Compound & System & Method & Remark & Initial-state Zn 1s core-level shift (CLS) from the mean Zn binding energy in the defect-free film [eV] & Initial-state contribution to the Zn 1s binding energy shift, referenced to the same atom with no defect present [eV] \\
\hline
underdense amorphous InGaZnO$_{4}$ of density 5.24 g/cm³ & Zn atom (bonded to 4 O; 3.52 Å from the defect) at interstitial H (charge -1; as H on metal; nearest metals In at 1.9 Å, In at 2.1 Å, Ga at 3.1 Å, Ga at 3.1 Å and Zn at 3.4 Å) & DFT (r2SCAN) & not checked against measurements; a learned potential made the glass; usually not the lowest form at this charge; without the cell's charged background, about 0.2 eV higher per unit of positive charge; with the core hole its sign may differ & 0.10 & 0.01 \\